Computed values

When a sheet of BiSbI6 is calculated with DFT-PBEsol, the EA is 3.93 eV.
When a freestanding sheet of elemental phosphorus is calculated with DFT (LDA), the EA is 4.47 eV.
We ran DFT-PBEsol on a freestanding sheet of WMoSe4 (biaxial in-plane strain ε = +1%) and found that its EA is 3.80 eV.
We ran DFT-PBE on a freestanding sheet of WTeO and found that its EA is 3.28 eV.
We ran r2SCAN+D3(BJ) on a freestanding sheet of zinc(II) chloride (biaxial in-plane strain ε = +1%) and found that its EA is 2.86 eV.
We ran HSEsol on a freestanding sheet of diphosphorus triselenide (uniaxial ΔL/L0 = +2% along the in-plane direction orthogonal to a shortest lattice vector) and found that its EA is 3.38 eV.
We ran DFT-PBE on a freestanding sheet of tungsten sulfide selenide (remark: doubtful) and found that its EA is 3.57 eV.
We ran DFT-PBE on a freestanding sheet of zirconium(IV) selenide (lattice parameters set to PtSe2 values) and found that its EA is 5.29 eV.
We ran DFT-PBE on a freestanding sheet of InGaSSe (remark: doubtful) and found that its EA is 4.65 eV.
When a freestanding sheet of WMoSe3Te (uniaxially strained by +0.75% along a shortest lattice vector) is calculated with DFT-PBEsol (remark: doubtful), the EA is 3.99 eV.
When a sheet of SnO2 is calculated with DFT-HSE06, the EA is 5.18 eV.
When a freestanding sheet of lead monoselenide is calculated with r2SCAN+rVV10, the EA is 2.97 eV.
When a freestanding sheet of WRe2S6 is calculated with revPBE, the EA is 4.16 eV.
We ran SCAN on a freestanding sheet of BiSbS3 (biaxial in-plane strain ε = +6%) and found that its EA is 5.98 eV.
When a freestanding sheet of In4Se3S is calculated with DFT-PBE (remark: doubtful), the EA is 4.49 eV.
We ran DFT-PBEsol on a freestanding sheet of Sn2SSe and found that its EA is 3.37 eV.
We ran DFT-PBEsol on a freestanding sheet of bismuth sulphide (biaxial in-plane strain ε = +2%) and found that its EA is 5.61 eV.
When a freestanding sheet of gallium monosulfide is calculated with LAK, the EA is 3.50 eV.
We ran DFT-PBEsol on a sheet of In6TeSSe4 (+3.2% uniaxial strain in its plane, at right angles to a shortest lattice vector, other dimensions held) (remark: doubtful) and found that its EA is 4.43 eV.
When a freestanding sheet of germanium(II) sulfide is calculated with DFT-PBEsol, the EA is 3.33 eV.
We ran DFT-PBEsol on a freestanding sheet of molybdenum(IV) selenide and found that its EA is 3.96 eV.
When a freestanding sheet of HfSSe is calculated with HSEsol (remark: doubtful), the EA is 4.85 eV.
We ran DFT-r2SCAN on a freestanding sheet of CuTeMoO6 and found that its EA is 7.07 eV.
When a sheet of CuCl2 (-1.5% uniaxial strain in its plane, at right angles to a shortest lattice vector) is calculated with DFT-r2SCAN (remark: doubtful), the EA is 6.29 eV.
We ran DFT-PBEsol on a freestanding sheet of indium(II) telluride (lattice parameters set to InSe values) and found that its EA is 3.71 eV.
We ran DFT-PBE on a freestanding sheet of InSbSeTe2 (lattice parameters set to BiSbSeTe2 values) (remark: doubtful) and found that its EA is 4.86 eV.
We ran DFT (LDA) on a freestanding sheet of indium(II) selenide (biaxial in-plane strain ε = +2%) and found that its EA is 4.03 eV.
When a sheet of SnGeSe2 (+1.6% uniaxial strain in its plane, at right angles to a shortest lattice vector) is calculated with DFT-PBE (remark: doubtful), the EA is 3.35 eV.
When a sheet of SnCdSe2 (on the lattice of SnHgSe2) is calculated with DFT-r2SCAN (remark: doubtful), the EA is 3.80 eV.
When a sheet of SnW3Se6Te2 is calculated with DFT-PBEsol (remark: doubtful), the EA is 4.50 eV.
When a sheet of Bi2OTe2 is calculated with PBE+D3(BJ), the EA is 4.52 eV.
When a freestanding sheet of GeSb2STe3 (uniaxial ΔL/L0 = +1.5% along the in-plane direction orthogonal to a shortest lattice vector) is calculated with DFT-PBEsol (remark: doubtful), the EA is 4.56 eV.